Simulation summary

compound & case & functional & remark & result \\
\hline
isolated neutral Ru–I atom pair & sign convention: + for a positive I end, state: lowest found & scalar-relativistic r2SCAN & - & μ(R = 0.8 Å) 2.90 D; μ(R = 0.9 Å) 2.51 D; μ(R = 1 Å) 1.85 D; μ(R = 1.1 Å) 0.53 D; μ(R = 1.2 Å) 0.73 D; μ(R = 1.3 Å) 0.78 D \\
amorphous Si3N4 with 4.3 NH2 and 4.3 NH per nm² & reaction N-H* + HfCl4 → N-HfCl3* + HCl at a full inhibitor layer of butyltrihydroxysilane (bound by Si(nBu)(OH)3 + NH2* → SiC4H11O3* + NH3; 3.4 per nm²), less one molecule per cell,, 1.16 nm² cell, gas at 10 Pa & transition-state theory on rev-vdW-DF2//r2SCAN+rVV10 & not checked against measurements; an unconfirmed saddle; its edge-sharing tetrahedra may be unusually reactive; one patch of a glass that a learned potential made; the reference layer relaxed to a lower form; the slab has a lower form; with estimated vibrations & log10(k/s⁻¹) from the adsorbed state at 250 °C -3.3 \\
amorphous SiOC (9 at.% C, no H, modeled as Si$_{42}$C$_{10}$O$_{64}$) & one H2O molecule, at rest in the lowest-energy site of one cell, centered 2.11 Å from the nearest atom of the pristine glass, shortest contact O–Si 1.85 Å & r2SCAN+rVV10 & the glass is a bond-switching model; for the intact gas, which may also react with the glass & highest harmonic vibrational wavenumber of the guest in the rigid glass 3660 cm⁻¹; guest harm. vib. freq. (2nd highest, glass fixed) 3570 cm⁻¹; harmonic vibrational frequency of the guest's 3rd highest mode with the glass atoms frozen 1550 cm⁻¹; 4th highest guest harmonic frequency in the frozen-host approximation 880 cm⁻¹; 5th highest guest harmonic frequency in the frozen-host approximation 600 cm⁻¹; 6th highest guest harmonic frequency in the frozen-host approximation 440 cm⁻¹ \\
amorphous InGaZnO4 (cooled at 3 K/ps) & O atom (neighbours Zn at 1.91 Å (which has 4 O), Ga at 1.92 Å (5 O), In at 2.13 Å (6 O)), defect-free, quenched sample 2, 1 eV broadening, energy scale calibrated to ZnO's measured peak & LAK with a full core hole on r2SCAN geometries & such values missed their lab check; a learned potential made the glass & oxygen K-edge XAS onset (0.25 Mb cross-section threshold) 531.98 eV; centroid energy of the O K-edge absorption spectrum between 528 and 548 eV 538.38 eV; O K-edge NEXAFS peak position (1st of 3) 534.1 eV; hν at the 2nd of 3 O K-edge absorption maxima 536.3 eV; hν at O K-edge XAS peak 3 of 3 540.7 eV \\